{"formula": "C10H17", "sg": "No. 2", "case": "(111) surface", "xc": "r2SCAN+rVV10", "specific surface energy [J m⁻²]": 0.1}
{"formula": "Au5InSi", "sg": "No. 123", "xc": "r2SCAN", "charge-current spin polarization Pj (majority spin positive) [%]": 0.00, "smallest principal plasma frequency [eV]": 7.17, "ωp (maximum over directions) [eV]": 7.75, "ρλ product [10⁻¹⁶ Ω m²]": 10.2, "ρλ figure of merit along the optimum axis [10⁻¹⁶ Ω m²]": 9.7, "(ρλ)_max (worst axis) [10⁻¹⁶ Ω m²]": 11.3}
{"formula": "BaNbO3", "sg": "P63/mmc", "xc": "r2SCAN", "electrical resistivity due to phonon scattering at 300 K in the direction of highest conductivity (r²SCAN plus any spin-orbit coupling correction) [μΩ cm]": 42.54}
{"formula": "Ti6MnFe14Si7", "sg": "No. 148", "xc": "r2SCAN", "bulk modulus K [GPa]": 243}
{"formula": "CuCdAuSiTe4", "sg": "No. 82", "case": "temperature: 300, bands: hse06, carriers: electrons, doping: 19", "xc": "strained cells' stresses (r2SCAN+rVV10)", "longitudinal modulus used as AMSET input [GPa]": 82}
{"formula": "Ca2InGa2GeSi2O12F", "sg": "P21/m", "case": "start: r²SCAN, carriers: holes", "xc": "G₀W₀@r2SCAN", "minimum directional hole effective mass (G₀W₀) [m_0]": 1.66, "G₀W₀ quasiparticle hole mass in the direction of largest mass [m_0]": 9.90, "p-type DOS effective mass md* at the G₀W₀ level [m_0]": 3.41, "assured hole density-of-states effective mass (G0W0) [m_0]": 3.41, "G₀W₀ valence-band complexity factor": 1.0, "assured G₀W₀ valence-band complexity factor": 1.0}
{"formula": "ZnTeSe2", "sg": "No. 217", "xc": "r2SCAN", "formation energy [eV atom⁻¹]": -0.3}
{"formula": "Hf3Te2", "sg": "I4/mmm", "xc": "Eliashberg theory (on r2SCAN's linear response, with PBEsol's spin-orbit correction)", "Sommerfeld coefficient γ (r2SCAN, SOC-corrected where applicable) [mJ/(mol K²)]": 5.87, "anisotropic Eliashberg Tc with the r2SCAN functional (incl. SOC correction, if any) [K]": 0.4, "λ": 0.38, "Tc (iso. Eliashberg, r2SCAN, incl. any SOC correction) [K]": 0.0, "electron–phonon coupling constant times mean square phonon energy (r2SCAN, including any spin–orbit correction) [meV²]": 43, "Allen-Dynes logarithmic average frequency ωln (r2SCAN, any SOC correction included) [meV]": 8.6}
{"formula": "PdGeSe", "sg": "No. 29", "case": "(010) surface", "xc": "r2SCAN+rVV10", "specific surface energy [J m⁻²]": 0.8}
{"formula": "KNaV2Mo2O12", "sg": "No. 1", "xc": "at 0 K, r2SCAN+rVV10", "largest clamped electro-optic coefficient [pm/V]": 52.42, "maximum clamped electro-optic figure of merit n³r [pm/V]": 603.0, "constant-strain n³r normalised by the permittivity along the field for the most favourable direction [pm/V]": 22.25}
{"formula": "HgIn2SnP4", "sg": "No. 121", "case": "temperature: 300, grain: 50", "xc": "Boltzmann equation in PET-MAD, on a structure that the potential relaxed and DFT didn't", "coherence (tunnelling) conductivity normalised to total κL at 300 K (BTE, MLIP force constants) [%]": 0.77, "four-phonon scattering fraction for heat-carrying phonons at 300 K (BTE, MLIP) [%]": 20.3, "mean free path above which phonons carry half of the heat at 300 K (Boltzmann transport, machine-learned potential) [nm]": 108.6, "lattice thermal conductivity along the a axis at 300 K from the Boltzmann transport equation with a machine learning interatomic potential [W m⁻¹ K⁻¹]": 8.63, "bb component of the lattice thermal conductivity tensor at 300 K (BTE with MLIP force constants) [W m⁻¹ K⁻¹]": 8.63, "MLIP-based BTE lattice thermal conductivity along c at 300 K [W m⁻¹ K⁻¹]": 8.15}
{"formula": "Lu3InO6", "sg": "R-3", "case": "wavelength: 193, thickness: 1200, diameter: 40, bias: 3, gap: HSE06, bands: semilocal", "xc": "HSE06, with r2SCAN's spin-orbit correction", "theoretical photodiode band gap [eV]": 4.81}